Calculated properties

Y3Sc2In3N8 in Cm, no. 8, ε_biax = +3% in the (010) plane by r2SCAN meta-GGA => longest distance from In to its first shell of neighbours 2.503 Å, strain normal to the (010) plane -1.439 %